Simulation summary

| crystal | space group | system | functional | remark | result |
|---|---|---|---|---|---|
| single gas-phase pair of neutral Li and Sb atoms | - | lowest electronic state found, head-on collision, by centre-of-mass energy | scalar-relativistic r2SCAN | not checked against measurements | apsis of the collision at 1000 eV 0.3345 angstrom; apsis of the collision at 3000 eV 0.202 angstrom |
| wurtzite-type GaN with Sc substituting 25% of the cations in c-axis-oriented columns | - | stress-free, Ga36Sc12N48 cell, uniform polarization reversal through the layered hexagonal structure | HSE06 on r2SCAN+rVV10 geometries | - | calculated bandgap (at the transition state) 2.71 eV |
| SiO$_2$-covered Si$_3$N$_4$ | - | N vacancy (charge 0; spin moment 1 μB; 5.8 Å into the amorphous Si3N4 from the interface; nearest its centre are Si at 1.7 Å, Si at 1.8 Å and N at 2.5 Å) in a stack | PBEsol on HSE06 geometries | atoms' shifts narrowly missed their lab check; one small model of the interface; atoms move off their sites | defect-induced N 1s BE shift in the initial-state approximation (one atom, 2.9 Å from the defect center) 0.04 eV; defect-induced Si 2p BE shift in the initial-state approximation (one atom, 3.0 Å from the defect center) -0.12 eV; defect-induced N 1s BE shift in the initial-state approximation (one atom, 3.0 Å from the defect center) -0.06 eV; defect-induced N 1s BE shift in the initial-state approximation (one atom, 3.1 Å from the defect center) -0.15 eV; defect-induced Si 2p BE shift in the initial-state approximation (one atom, 3.2 Å from the defect center) -0.12 eV; average initial-state N 1s BE shift due to the defect for the 2 atoms in the lower-valued of 2 groups 3.3 Å from its center -0.25 eV |
| bare Si(100), with buckled dimers (p(2×2)) | - | intact adsorbed Zr(NMe2)4, coverage 0.85 per nm² | r2SCAN on r2SCAN+rVV10 geometries | - | adsorption-induced vacuum level shift ΔE$_{vac}$ (relative to the surface without adsorbate) -1.46 eV |
| surface reaction CH$_3$C(ads) → CH$_3$(ads) + C(ads) on the Si/Ti-terminated (131) face of C54-TiSi$_2$ (lattice parameters a < b < c) | - | - | rev-vdW-DF2 | not checked against measurements; the surface itself rearranges | reaction energy E$_{rxn}$, non-interacting separate adsorbates 0.58 eV |
| gas-phase dissociation GeCl2(NHMe2)⁺ → GeCl2 + HNMe2⁺ | - | - | ωB97M-V//ωB97X-D3(BJ) | not checked against measurements | energy of dissociation at 0 K 0.97 eV |
| cubic BAs | F$\bar{4}$3m, #216 | C interstitial (C$_{i}$), charge +1, 1 unpaired electron | r²SCAN | - | shortest C–B interatomic distance 1.43 angstrom; bond-stretching force constant k between C and its nearest B neighbor 33.1 eV/Å²; C–As distance to the 2 nearest As neighbors 1.89 angstrom; harmonic carbon–arsenic stretch constant for the 2 closest arsenic atoms 13.9 eV/Å² |
| Mo$_3$Si | Pm$\bar{3}$n, #223 | O interstitial (O$_{i}$), under 1 bar of O2, if no compound forms | r²SCAN | not checked against measurements | log₁₀ solubility of O (O/host atomic ratio) at 100 °C -12.8; log₁₀ solubility of O (O/host atomic ratio) at 400 °C -9.1; log₁₀ solubility of O (O/host atomic ratio) at 800 °C -7.2 |
| O-deficient Si-doped monoclinic HfO$_2$ (P21/c), 3.12% of cations replaced by Si and 1.56% of O sites vacant without charge compensation | - | stress-free, one quasi-random Hf31SiO63 cell | r²SCAN | not checked against measurements | ΔE vs. Pca2_1 -58.5 meV per formula unit |
| bare W(110) | - | surface W atom (bonded to 10 W, and to N of the adsorbate; 0.1 Å above the adsorbate-free surface's top heavy atom; one of 2 alike) beside intact adsorbed imidazole, coverage 0.88 per nm² | RPBE ΔSCF on r2SCAN+rVV10 geometries | its lab check passed, but had no case like this | Fermi-referenced W 4f7/2 XPS binding energy calibrated to a single measured peak 31.31 eV; ΔE$_B$(W 4f7/2) relative to the substrate line -0.08 eV |
| (2×2)-O_hcp/Ru(0001) at θ_O = 0.25 | - | Si atom (bonded to 3 H and N) of intact adsorbed SiH3(NMe2), coverage 0.99 per nm² | PBEsol ΔSCF on r2SCAN+rVV10 geometries | not checked against measurements; at best metastable, as a reacted form is lower | core-level Si 2p3/2 binding-energy shift (relative to Si bonded to 3 H and N in gaseous SiH3(NMe2), after adding the adsorbate-free surface's work function) -0.70 eV |
| α-cristobalite SiO2(101) with 4.9 single silanols per nm² | - | reaction O-Ta(NMe2)4* + H2O → O-Ta(NMe2)3(OH)* + HNMe2 (co-reactant's ligand exchange; following O-H* + Ta(NMe2)5 → O-Ta(NMe2)4* + HNMe2; the grafted Ta is bonded to one O of the surface), 1.63 nm² cell | transition-state theory on r2SCAN+rVV10 | this method missed its lab check on barriers | log₁₀ of the rate of crossing the barrier from the gas, per free site, in s⁻¹, at p = 1 Torr and T = 400 °C 4.7; lg(k/s⁻¹), adsorbed state → TS, at 100 °C 9.5; lg(k/s⁻¹), adsorbed state → TS, at 200 °C 10.1; lg(k/s⁻¹), adsorbed state → TS, at 300 °C 10.4; lg(k/s⁻¹), adsorbed state → TS, at 400 °C 10.7 |
| single F atom adsorbed on a suspended 2H-WS$_2$ monolayer | - | - | r2SCAN+rVV10+SOC | such values missed their lab check | E(+1/0) - E$_{VBM}$ 0.16 eV; E$_{CBM}$ - E(+1/0) 1.56 eV; CTL (+1/0) w.r.t. vacuum -5.57 eV; E(0/-1) - E$_{VBM}$ 0.82 eV; E$_{CBM}$ - E(0/-1) 0.89 eV; CTL (0/-1) w.r.t. vacuum -4.90 eV |
| ligand exchange reaction [Fe(H$_2$O)$_6$]³⁺ + C$_4$H$_4$NO$_2$⁻ → [Fe(C$_4$H$_5$NO$_2$)(OH)(H$_2$O)$_4$]²⁺ + H$_2$O in water | - | ligand, in any protonation state: succinimidate | LC-ωPBE-D3(BJ)/SMD//B3LYP-D4 with no outer waters | the same calculation in ωB97M-V/SMD missed its lab check; the method's mean absolute error on like measurements is 8.8 log units | log10 K$_{assoc}$ at T = 25 °C 20.7 |
| a 3-layer stack of WSe2 in AbA BcB AbA stacking | - | sites lettered from the bottom, anions in capitals | rev-vdW-DF2 | not checked against measurements | valence band maximum with respect to the top-surface vacuum level -5.101 eV; conduction band minimum relative to the top vacuum level -3.929 eV |
| bilayer of MoSSe (S-Mo-Se from the bottom) in AbA AbA stacking | - | sites lettered from the bottom, anions in capitals | HSE06-D3(BJ) on r2SCAN+rVV10 geometries | not checked against measurements; sensitive to the layer spacing, which this method didn't relax | total energy relative to the AbA BcB configuration 131.81 meV per unit cell |
| amorphous HfO$_2$ on an amorphous SiO$_2$ substrate | - | O atom (bonded to 1 H at 0.96 Å, 1 Si at 1.71 Å and 1 Hf at 2.24 Å; bonded to the added H; 1.8 Å into the amorphous SiO2 from the interface) at interstitial H (charge +1; 2.3 Å into the amorphous SiO2 from the interface) in a stack | HSE06 ΔSCF | atoms' shifts narrowly missed their lab check; one small model of the interface; includes a wider rearrangement of the stack; atoms move off their sites | O 1s core-level shift relative to the same atom in the defect-free structure 1.43 eV |
| F-43m GaAs containing 6.9×10²⁰ cm⁻³ of Be_Ga defects (3.12% of Ga sites) | - | periodic array of neutral dopants, at the undoped r2SCAN lattice, no spin-orbit coupling | HSE06 on r2SCAN geometries | not checked against measurements | M$_{rms}$·V$_{cell}$ for dopant scattering of holes (q = 0.55 Å⁻¹, states 0.27 eV from E$_v$) 20 eV Å³ |
| vapor-phase elimination of atomic Cl from ZrCl$_3$(NH$_2$) to give ZrCl$_2$(NH$_2$) | - | - | CCSD(T)//ωB97X-D3(BJ) | not checked against measurements | bond dissociation energy D_0 4.95 eV |
| amorphous InGaZnO$_4$ with OH (rearranged, 3.4 HCl adsorbed per nm²) | - | 1.16 nm² cell | r2SCAN+rVV10 | a rebuilt layer, which a real surface needn't reach; one patch of a glass that a learned potential made | mean QTAIM (Bader) atomic charge of added Cl bonded to 1 Zn -0.69 e; mean Cl-Zn bond length for added chlorine bonded to 1 Zn 2.282 angstrom |
| amorphous In-Ga-Zn oxide (In:Ga:Zn = 1:1:4) | - | In atom (with a share of the trapped electrons; neighbours O at 2.15, 2.17, 2.27, 2.36 and 2.53 Å; nearest metal In at 2.90 Å; 3.18 Å from the defect) at interstitial H (charge -1; as a hydroxyl; nearest metals Zn at 2.2 Å, Zn at 2.7 Å, In at 2.7 Å, Zn at 2.7 Å and Zn at 2.8 Å) | LAK on r2SCAN geometries | such values missed their lab check, which had only other elements; a learned potential made the glass; it may ionize in a larger cell; metals trap two of the electrons, and in HSE06 such forms are almost never as stable as charge +1 | ¹¹⁵In quadrupole coupling C_Q (eQV_zz/h) -220 MHz; EFG asymmetry parameter η 0.66 |
| amorphous Al2SiO5 | - | one Ar atom, at one cell's lowest site, centred 2.48 Å from the nearest atom of the undisturbed glass, closest contact Ar to O 2.80 Å, at rest | r2SCAN+rVV10 | a learned potential made the glass; bonds of the glass change; counted from a lower form of the glass | net charge on the Ar atom by Bader partitioning -0.02 e; maximum displacement magnitude among the glass matrix atoms 0.66 angstrom; strain energy E$_{strain}$ of the host glass 0.25 eV |
| rutile MgF2 | P42/mnm | Si on F's site | r2SCAN with HSE06 band edges | a charge may not be stable; an unsure finite-size correction; the host's gap may be too narrow | E(-2/-3) - E$_{VBM}$ 9.31 eV; E$_{CBM}$ - E(-2/-3) 0.16 eV |
| amorphous In-Ga-Zn oxide (In:Ga:Zn = 2:1:1) | - | O atom (bonded to 2 Ga and 2 Zn; 2.92 Å from the defect) at an O vacancy (charge 0; the missing O was bonded to 2 Ga and 1 Zn; nearest metals Zn at 1.5 Å, Ga at 1.6 Å, Ga at 2.3 Å, Ga at 2.5 Å and Ga at 3.4 Å) | r²SCAN | such values missed their lab check; a learned potential made the glass; the sign means little, as η is near 1 | ¹⁷O C_Q 2.27 MHz; EFG asymmetry parameter η 0.98 |
| aqueous cleavage of the Si-O bond of Si(OH)2-O in the ring Si(OH)2O(SiH2O)3 (a cluster model of SiO2) by F⁻ | - | 3 further explicit waters, etchant at 1 mol/L, associative path | PBE0-D3(BJ)/SMD//B3LYP-D4 | this method missed its lab check; the change with temperature is unreliable | log10(k$_{Eyring}$/s⁻¹) per bond at 80 °C with 1 mol/L etchant 2.0 |
| V_O in a-In-Ga-Zn-O (In:Ga:Zn = 1:4:1) | - | mean over samples | DD-PBE0 + transition-state theory with r2SCAN prefactors | a learned potential made the glass; not checked against measurements | activation energy for defect diffusion (charge +2, 100–400 °C) 1.55 eV |
| 2H-MoS$_2$ | P6$_3$/mmc, #194 | F interstitial (F$_{i}$) | r2SCAN+rVV10 | - | fluorine Bader net charge at a total defect charge of +1 -0.67 e; fluorine Bader net charge at a total defect charge of -1 -0.70 e |
| Fd-3m Ge_(1−x)C_x with x = 1.85% (8.1×10²⁰ substitutional C atoms per cm³) | - | periodic array of neutral dopants, at the undoped r2SCAN lattice, no spin-orbit coupling, conduction band edge taken at L | r²SCAN | not checked against measurements; the doped cell is a semimetal | energy of the Γ valley above the CBM (undoped) -0.061 eV; position of the conduction band's Δ minimum (k = 0.81 ΓX) with respect to E$_c$ before doping 0.346 eV; doped-minus-undoped energy of the conduction valley at fraction 0.81 along Γ–X, each referenced to its own band edge 0.171 eV |
| an O vacancy near the interface of HfO2/SiO2 on Si(110) | - | 0.3 Å into the amorphous SiO2 from interface 1, the upper (110) face of Si against SiO2, total charge 0, reaction: Si-Si + H2 → Si-H + H-Si | r2SCAN+rVV10 + transition-state theory with a kT/h prefactor | one path at one site in one model; not checked against measurements | log₁₀ of the forward reaction rate (s⁻¹) including zero-point energy at 125 °C -2.5; log₁₀ of the forward reaction rate (s⁻¹) including zero-point energy at 400 °C 4.0; log10 of the ZPE-corrected reverse rate constant in s⁻¹ at 125 °C -15.5; log10 of the ZPE-corrected reverse rate constant in s⁻¹ at 400 °C -3.7 |
| near-interface regular Si-Si bond in SiO$_2$ on Si(001) | - | 0.2 Å into the amorphous SiO2 from interface 2, total charge 0, reaction: Si-Si + HCl → Si-Cl + H-Si | HSE06 + transition-state theory with a kT/h prefactor | one path at one site in one model; an end point may not be fully relaxed; more than one step, with one saddle converged; not checked against measurements | log₁₀ of the forward reaction rate (s⁻¹) including zero-point energy at 125 °C -20.0; log₁₀ of the forward reaction rate (s⁻¹) including zero-point energy at 400 °C -6.3 |
| (100)-oriented Si$_{0.5}$Ge$_{0.5}$ with a 2×1 surface whose dimer atoms each carry one H | - | etch step (*Ge)(*GeH)(*Si)SiH + H2O2(g) → (*Ge)(*GeH)SiH(OH) + *Si(OH) (H2O2 breaking the Si-Si back bond), at the Si that starts bonded to H at 1.49, Si at 2.36, Ge at 2.40 and Ge at 2.45 Å, whose 2.36 Å bond breaks, 1.22 nm² cell | HSE06-D3(BJ)//r2SCAN+rVV10 | its k-points omit Γ, so the gap may be too wide; one random arrangement of the alloy | calculated pre-reaction bandgap of the thin slab with surface states 2.07 eV; vacuum-aligned HOMO level of the starting slab -5.27 eV; energy of the lowest unoccupied state of the initial slab, referenced to vacuum -3.20 eV; calculated thin-slab band gap including surface states after the reaction step and removal of any gaseous product 2.18 eV; vacuum-referenced energy of the slab's highest occupied state after reaction and desorption of any volatile product -5.04 eV; lowest unoccupied energy level of the slab relative to vacuum after the reaction step and removal of any gaseous product -2.86 eV |
| β-Si$_3$N$_4$ | - | Cr at the Si position (Cr$_{Si}$), charge -1, spin 3/2, about Cs symmetry, nucleus: Cr with 4 N at 1.89 to 1.91 Å, part of the defect and with the most spin | PBEsol on HSE06 geometries | - | net spin within the atom's Voronoi cell 2.564 electrons |